1. Al2La2SrGe4 [P-1], C2/m order: r²SCAN DOS within ~0.4 eV of E_F 0.397 states/eV per atom, energy relative to the Cm ordering -16.48 meV atom⁻¹
2. FeHf3 [P4/mmm]: MACE-MPA-0 (machine-learned potential) Debye temperature derived from elastic moduli 222.3 K